{"formula": "Cd2SnSiBi4", "sg": "I-42m", "xc": "MACE-MPA-0 (machine-learned potential)", "bulk modulus K [GPa]": 30}
{"formula": "Cu2ZnSnO4", "sg": "C2/m", "xc": "PET-MAD-S 1.6 (machine-learned potential)", "bulk modulus K [GPa]": 134}